| Formula | System | Theory | Remark | Quadrupole coupling C_Q of ¹⁷O [MHz] |
|---|---|---|---|---|
| amorphous InGaZnO4 with a low mass density of 5.24 g cm⁻³ | O atom (bonded to 1 In and 2 Ga; 2.84 Å from the defect) at an O vacancy (charge 0; the missing O was bonded to 2 Ga and 2 Zn; nearest metals Ga at 1.5 Å, Ga at 1.6 Å, Zn at 2.5 Å, Zn at 3.3 Å and Zn at 3.6 Å) | HSE06 on r2SCAN geometries | such values missed their lab check; a learned potential made the glass | 5.01 |